Within DFT (r2SCAN), Al$_2$Ga$_3$Mn$_2$Ni$_8$Si(10$\bar{1}$1) surface (R3m, #160) is found to have a specific surface energy of 1.87 J m⁻². Within DFT (r2SCAN), Ga$_4$O$_{12}$Zr$_3$ (P4/nbm, #125) is found to have a computed bandgap of 4.09 eV. Within strained cells' levels (r2SCAN, without spin-orbit coupling), CdHgInNaTe$_4$ (I$\bar{4}$, #82) (temperature: 600, bands: hse06, carriers: holes, doping: 19) is found to have a hole deformation potential of 1.0 eV. Within derived from displacements and Berry phases for the dielectric response (r2SCAN+U), Cu$_5$GeNa$_{10}$O$_{20}$Ti$_4$ (C2/m, #12) is found to have a wavenumber of the lowest infrared-active vibration of 125 cm-1.